Computed values

| Compound | Symmetry | Case | Functional | Remark | Result | observed |
|---|---|---|---|---|---|---|
| Zr2Ni3Si | P63/mmc | (21-30) surface, no spin | r2SCAN | - | WF 3.96 eV | - |
| Ti2GeO6 | No. 72 | - | HSE06 | - | computed smallest direct band-gap energy Eg,dir 5.62 eV; computed band gap in the presence of spin-orbit coupling 5.62 eV; mass density 2.48 g/cm³; ΔE vs. competing phases 52 meV per atom | - |
| LuScSiO5 | No. 15 | - | r2SCAN | - | K0 134 GPa | - |
| CsYZnTe3 | No. 63 | - | r2SCAN | - | magnetization M 0.00 μB/atom | - |
| ThSi2-type yttrium disilicide | - | (105) slab, slab: large | RPBE | - | DFT-RPBE OH adsorption energy -0.59 eV | - |
| Ca6BiO8 | No. 225 | (100) slab | r2SCAN | on the Ca4O3 side of (100), nearest to O | H2 dissociated-state energy with the fragments next to each other (r2SCAN meta-GGA) 0.27 eV | - |
| Ga2SnTe | No. 122 | (110) slab | HSE06, as a correction to r2SCAN+rVV10 | - | HSE06 ionization potential 4.71 eV; HSE06 electron affinity of the most stable surface 4.01 eV | - |
| Nb4AlC2 | No. 63 | - | PBEsol | - | rigidity modulus 114 GPa; elastic modulus (E) 290 GPa | - |
| Hf8GeSi7 | No. 2 | - | r2SCAN | - | mean atomic volume 17.1 Å^3/atom | - |
| RuNbO4 | No. 65 | - | r2SCAN | - | rigidity modulus 85 GPa; elastic modulus (E) 229 GPa | - |
| BaSr3Zr4O12 | No. 6 | - | HSE06 | - | formation energy -3.41 eV per atom | - |
| La7In3 | No. 65 | - | r2SCAN+rVV10 | - | formation energy -0.42 eV per atom | - |
| Sb7(AsF6)F34 | No. 2 | (-111) slab | r2SCAN+rVV10 | - | valence band maximum below the vacuum level 10.83 eV | - |
| Bi3InO7 | C2221 | (011) surface | r2SCAN | perhaps lowered by a distortion | surface formation energy 0.51 J m-2 | - |
| OsW23N48 | No. 21 | - | r2SCAN | - | max. atomic moment 0.34 μB; saturation magnetisation μ_0M_s 0.00 T; energy change from FM to the most stable non-FM ordering -25 meV per magnetic atom | - |
| MgCd2S3 | No. 36 | gap: HSE06, wavelength: 450, thickness: 500 | r2SCAN | - | computed Kane energy at the minimum direct band gap 8.80 eV | - |
| Ag2CdGeS4 | Pc | - | r2SCAN | - | ΔE for the lowest-energy site swap of two unlike atoms 0.22 eV | - |
| Mg3Al2Se6 | No. 166 | - | HSE06 | - | computed band gap Eg 2.18 eV | - |
| InRuO4 | No. 109 | (100) slab | r2SCAN | - | surface formation energy 0.87 J m-2 | - |
| Fe5Al6 | No. 139 | - | r2SCAN | - | K0 123 GPa | - |
| austenite (iron) | - | (311) slab | r2SCAN | - | WF 4.24 eV | Fe (γ, Fm-3m): work function 4.31 eV (thermionic) |
| Hf3CN2 | Immm | (010) surface | RPBE | - | DFT-RPBE adsorption energy Ead of molecularly adsorbed NH3 -0.51 eV | - |
| YCu6Al6 | No. 71 | (001) slab | r2SCAN | - | surface formation energy 1.59 J m-2 | - |
| Cu9Ag | No. 47 | - | r2SCAN | - | K0 153 GPa | - |
| Ba2Sn3O8 | No. 12 | - | HSE06 | - | computed band gap Eg 3.87 eV | - |
| CaV3O6 | No. 137 | - | r2SCAN+U | - | formation energy -2.69 eV per atom | - |
| ZrTi2Ge | P42/n | - | r2SCAN+rVV10 | - | formation energy -0.52 eV per atom | - |
| BaLu2O4 | No. 62 | - | r2SCAN | - | mass density 8.79 g/cm³; ΔE vs. competing phases -5 meV per atom; energy of cohesion 6.69 eV per atom | - |
| AlSb(BO3)2 | No. 5 | (001) slab | r2SCAN | - | surface formation energy 0.93 J m-2 | - |
| YSc15Ge16O56 | No. 166 | - | r2SCAN | - | magnetization M 0.00 μB/atom | - |
| CuPt-ordered GaAlAs2 | R3m | neutral Ga vacancy | r2SCAN | - | vacancy-induced change in total magnetic moment 1.67 μB | - |
| Nb3Mo | No. 123 | - | r2SCAN | - | rigidity modulus 43 GPa; elastic modulus (E) 119 GPa | - |